bare GaN(101̄0) surface, surface Ga atom (bonded to 4 N, and to Al of the adsorbate; 1.1 Å below the adsorbate-free surface's top heavy atom) beside reacted AlMe2(OiPr) (split into C4H10AlO (on Ga and N) and CH3 (on Ga)), surface coverage 1.01 nm⁻² by r²SCAN+rVV10 (remark: other products may be lower) → shortest bond length Ga-N 1.87 Å, longest bond length Ga-N 1.98 Å, bond length Ga-Al (to the adsorbate) 2.53 Å
rutile titanium dioxide (space group #136), Cr substitutional on Ti (Cr(Ti)), overall spin moment 1 μB when the defect charge is +1, 2 μB when it is 0 by DD-r²SCAN + one-dimensional multiphonon theory with HSE06 coupling (remark: a lower electronic state was found; depends on the cell's size; the host also self-traps holes; other routes probably dominate; such values missed their lab check badly, and real capture can be far faster) → direct multiphonon capture cross-section at 300 K (hole capture at charge 0) 1.7e-17 cm²
α-cristobalite SiO2(101) with 4.9 single silanols per nm², reaction O-H* + Fe(iPr-amd)2 → O-Fe(iPr-amd)* + HiPr-amd (first ligand exchange; iPr-amd = N,N'-diisopropylacetamidinato), 1.63 nm² cell by transition-state theory on rev-vdW-DF2//r²SCAN+rVV10 (remark: r2SCAN+rVV10 missed its lab check on barriers; the products lie above the transition state) → log10 of the rate constant of crossing the barrier in s⁻¹ (from the adsorbed state, 100 °C) 10.1, log10 of the rate constant of crossing the barrier in s⁻¹ (from the adsorbed state, 200 °C) 10.6, log10 of the rate constant of crossing the barrier in s⁻¹ (from the adsorbed state, 300 °C) 10.9, log10 of the rate constant of crossing the barrier in s⁻¹ (from the adsorbed state, 400 °C) 11.2
amorphous In-Zn oxide (In:Zn = 1:3), O atom (bonded to 3 In and 1 Zn at 2.03 to 2.27 Å), defect-free, quenched sample 5 by LAK on r²SCAN geometries (remark: such values missed their lab check; a learned potential made the glass) → quadrupole coupling C_Q of ¹⁷O 1.47 MHz
CHC(O)CC(CH)O on the (100) surface of iridium by rev-vdW-DF2 → net Bader charge on the adsorbate -0.73 e, work function change on adsorption (one adsorbate per 1.19 nm²) 0.60 eV, highest harmonic wavenumber of the adsorbate 2994 cm-1
diamond cubic Si (space group Fd-3m), Sb on Si's site next to Te on Si's site, charge 0, spin 1/2, about C3v symmetry by PBEsol on HSE06 geometries (remark: the cell is far too small for this state) → net spin on all the Sb atoms 0.01 electrons, net spin on all the Si atoms 0.96 electrons, net spin on all the Te atoms 0.03 electrons
non-crystalline In-Zn oxide of metal composition In:Zn = 1:2, In atom (bonded to 5 O; 3.99 Å from the defect) at an O vacancy with two H 4.1 and 4.2 Å away (charge 0; as two H on metals; the missing O was bonded to 4 In; the metals nearest to the vacant site are In at 2.3 Å, In at 2.6 Å, In at 2.6 Å, In at 2.8 Å and Zn at 3.0 Å) by HSE06 on r²SCAN geometries (remark: such values missed their lab check, which had only other elements; a learned potential made the glass) → quadrupole coupling C_Q of ¹¹⁵In 239 MHz
amorphous Ga-Zn oxide (Ga:Zn = 1:5), Zn atom (neighbours O at 1.95, 1.96 and 1.98 Å; nearest metal Zn at 2.70 Å; 2.43 Å from the defect) at an O vacancy holding one H (charge 0; as H on metal; the missing O was bonded to 4 Zn; nearest metals Zn at 1.8 Å, Zn at 1.9 Å, Zn at 2.1 Å, Zn at 2.4 Å and Zn at 3.6 Å) by r2SCAN (remark: not checked against measurements; a learned potential made the glass; the isotropic part lacks core polarization; this form is never the stable one in HSE06) → isotropic ⁶⁷Zn hyperfine coupling 130 MHz, principal ⁶⁷Zn hyperfine value (smallest in size) 119 MHz, principal ⁶⁷Zn hyperfine value (middle in size) 124 MHz, principal ⁶⁷Zn hyperfine value (largest in size) 146 MHz
zinc-blende ZnSe (space group F-43m), P on Zn's site, charge +1, no free-carrier scattering, 1e20 defects/cm³, 300 K, relaxation-time approximation by PBEsol (partly with r²SCAN force constants) + T-matrix and Boltzmann transport (remark: the same calculation in r2SCAN missed its lab check on dopants that give free carriers; the defect's scattering is probably a little low; from a small supercell, whose images affect the defect strongly) → phonon frequency (below which 50% of the heat is carried) 1.7 THz, phonon mean free path (below which 50% of the heat is carried) 55 nm
gas-phase conversion of AlH(CH₃)Cl to AlH₂Cl via protonolysis by H₂ with release of CH₄ by ωB97X-D3(BJ) → activation entropy at 298 K and 1 bar (from separated reactants, singlet path) -122.2 J/(mol K), zero-point contribution to the activation enthalpy (from separated reactants, singlet path) 13.6 kJ/mol
bare InAs(110) surface, reaction H2S → SH* + H* (dissociative adsorption), lateral cell area of 1.57 nm² by r²SCAN+rVV10 (remark: not checked against measurements) → adsorption energy before reaction (negative if bound) -0.79 eV, reaction energy (from the separated reactants to the product) 0.05 eV, reaction energy (from the separated reactants to the product, at the best site found) -0.83 eV
Mo(110), with half a layer of O in threefold hollows (2×1), one impact of a neutral 50 eV Ar atom, incident at 75° from the normal, on a line that passes 1.74 Å from O 1.1 Å above the top and 1.92 Å from O 1.1 Å above the top, slab at 0 K, depths below the host's highest atom, negative above it by r²SCAN molecular dynamics (remark: one trajectory, not a mean) → depth of the projectile (at 0.8 fs) -4.15 Å, depth of the projectile (at 5 fs) -3.98 Å, depth of the projectile (at 9.2 fs) -3.81 Å, depth of the projectile (at 13.4 fs) -3.64 Å, depth of the projectile (at 17.6 fs) -3.48 Å, depth of the projectile (at 21.8 fs) -3.32 Å
non-crystalline In-Ga oxide of metal composition In:Ga = 1:5, In atom (bonded to 5 O at 2.06 to 2.41 Å), defect-free quenched configuration #4 by r²SCAN with semicore states (remark: such values missed their lab check, which had only other elements; a learned potential made the glass) → quadrupole coupling C_Q of ¹¹⁵In 148 MHz
alpha-germanium, B–S complex (B(Ge)–S(Ge)), at the measured lattice, charge 0, spin 1/2, about Cs symmetry, nucleus: Ge with 4 Ge at 2.44 to 2.45 Å, 3.95 Å from the atom with the most spin by HSE06 (remark: the isotropic part lacks core polarization) → principal ⁷³Ge hyperfine value (smallest in size) -18.2 MHz, principal ⁷³Ge hyperfine value (middle in size) -18.9 MHz, principal ⁷³Ge hyperfine value (largest in size) -24.2 MHz
an N vacancy with added O near the interface of HfO2 on GaN(0001), 1.5 Å into the GaN from interface 1, the Ga face, (0001), of GaN against HfO2 by HSE06 (remark: one site in one model; a metastable level; its depth differs with its charge; this method missed its lab check) → transition level above valence band of GaN (0/-1) 2.84 eV
reaction CH3C(CH2)CH2* → tmm* + H* on Al/Cu-terminated η2-CuAl(001) (axes b < c < a), tmm: trimethylenemethane by harmonic transition-state theory on RPBE//rev-vdW-DF2 (remark: the barrier may be too low, as DFT didn't follow the whole path) → log10 of the forward rate constant in s⁻¹ (200 °C) 3.5, log10 of the forward rate constant in s⁻¹ (300 °C) 5.1, log10 of the forward rate constant in s⁻¹ (400 °C) 6.2, log10 of the backward rate constant in s⁻¹ (300 °C, per site at unit coverages) 3.5